Simulation summary

| formula | space group | system | functional | remark | result | experiment |
|---|---|---|---|---|---|---|
| (100) FeB-type ZrSi surface | - | thickness t = 3.5 Å | PET-OMAD-S (machine-learned potential) | - | surface energy γ 2.39 J/m2 | - |
| InGa₄Al₃Sb₄As₄ | Pm | - | r2SCAN+D3(BJ) | - | directionally averaged hole effective mass (harmonic mean) 0.134 m₀ | - |
| Zn2STe | R3m | neutral Te vacancy, 28-atom cell, from the pure elements | SCAN | doubtful: it includes the strain energy of another functional's geometry | E_form 2.02 eV | - |
| NaAgIn₂S₄ | C2 | - | DFT-PBEsol | - | length of lattice vector a 8.517 angstrom; b-axis lattice constant 11.06 angstrom; c lattice constant 6.023 angstrom; density 4.045 g cm⁻³; average distance from each atom to its closest neighbor 2.504 angstrom; average distance from Na to its 4 nearest neighbors 2.689 angstrom | - |
| (112̄0) MgCd₃ZnTe₅ surface | R3m | thickness t = 9.0 Å | LAK | doubtful: it includes the strain energy of another functional's geometry | surface energy γ 0.28 J/m2 | - |
| SnPb2SeTe2 | P-3m1 | (11-20) surface, 8.9 Å film | WC | - | conduction band minimum below the vacuum level 3.74 eV | - |
| (101̄0) hexagonal close-packed Al surface | - | thickness t = 4.9 Å | PET-OMat-S (machine-learned potential) | - | surface energy γ 0.73 J/m2 | Al (Fm-3m): mean surface energy 1.1 J/m² (300 K, approximate) |
| InAl4P3As2 | Cm | - | DFT-PBE | - | minimum distance between any two atoms 2.392 angstrom | - |